CsH<sub>6</sub>IrMn (#156) by r²SCAN -> theoretical density 3.50 g/cm³, formation energy ΔE<sub>cp</sub> relative to the most competing phases 15 meV atom⁻¹, cohesive energy per atom 3.05 eV/atom
Al<sub>2</sub>CrGe<sub>2</sub>Mo (#151) by r²SCAN -> magnetic moment per atom 0.33 Bohr magnetons per atom
HfP<sub>2</sub>Se<sub>7</sub> (#1) by r²SCAN+rVV10 -> computed band gap 1.46 eV
Sc2SnSiSe6 (P-1) by r²SCAN+rVV10 -> theoretical density 4.35 g/cm³, formation energy ΔE<sub>cp</sub> relative to the most competing phases 16 meV atom⁻¹, cohesive energy per atom 4.51 eV/atom
V3O4 (P2) by r²SCAN+U -> atomic volume 10.6 Å3/atom
As<sub>2</sub>CrLiSc (#62) by r²SCAN+rVV10 -> maximum on-site magnetic moment 3.20 μB, energy gain of the FM state over the most stable alternative spin configuration -85.3 meV per magnetic atom
CuN<sub>3</sub>Si<sub>2</sub> (#44) by HSE06 -> computed lowest direct bandgap 3.40 eV
Ba<sub>3</sub>CS (#141) by r²SCAN -> theoretical density 3.67 g/cm³, formation energy ΔE<sub>cp</sub> relative to the most competing phases 85 meV atom⁻¹, cohesive energy per atom 4.27 eV/atom, electronic DOS g(E<sub>F</sub>) 0.78 per eV per atom
B<sub>3</sub>Ir<sub>10</sub>Sb<sub>3</sub> (#2), spin-paired calculation by r²SCAN+rVV10 -> computed band gap 0.00 eV
InTiN2 (P3) by r²SCAN -> ΔH<sub>f</sub> -0.91 eV/atom
Ge<sub>8</sub>La<sub>3</sub>Sc<sub>7</sub> (#2), spin-paired calculation by r²SCAN -> atomic volume 22.1 Å3/atom
LiNbO3-type FeScO3 (R3c) by HSE06 -> mean AM spin splitting at the HSE06 level 0.033 eV